Calculated properties

Compound & System & Method & Remark & Electron energy at the peak of the ionization cross section [eV] \\
\hline
gaseous AsMe2(tBu) & name: (tert-butyl)dimethylarsine & binary-encounter-Bethe (BEB) theory on Hartree-Fock orbitals with an ωB97M-V threshold & not checked against measurements & 70 \\
gaseous SiBr(OMe)3 & name: bromotrimethoxysilane & binary-encounter-Bethe (BEB) theory on G0W0 levels//ωB97X-D3(BJ) & not checked against measurements & 78 \\
gaseous SnCl4(NCMe) & name: (acetonitrile)tetrachlorotin & binary-encounter-Bethe (BEB) theory on G0W0 levels//ωB97X-D3(BJ) & not checked against measurements & 69 \\
gaseous SbF & name: antimony monofluoride & binary-encounter-Bethe (BEB) theory on G0W0 levels//ωB97X-D3(BJ) & not checked against measurements & 68 \\
gaseous SiF(NMe2)2 & name: bis(dimethylamido)fluorosilicon & binary-encounter-Bethe (BEB) theory on G0W0 levels//ωB97X-D3(BJ) & not checked against measurements & 76 \\
gaseous GeCl3(NCO) & name: trichloro(isocyanato)germane & binary-encounter-Bethe (BEB) theory on G0W0 levels//ωB97X-D3(BJ) & not checked against measurements & 76 \\